Formula & Case & Functional & Rh partial atomic charge (IAO) [e] & Intrinsic atomic orbital charge on the pyrazole ligand [e] & Mean IAO fragment charge per aquo ligand [e] & Hydroxide ligand IAO charge [e] & IAO partial charge of the most positively charged hydrogen atom [e] \\
\hline
aqueous-phase [Rh(C$_{3}$H$_{4}$N$_{2}$)(OH)(H$_{2}$O)$_{4}$]2+ & octahedral, singlet, ligand bound by 1 ring N, protonated at ring N; ligand, in any protonation state: pyrazole & ωB97M-V/SMD//B3LYP-D4 with no outer waters & 1.35 & 0.32 & 0.21 & -0.51 & 0.450 \\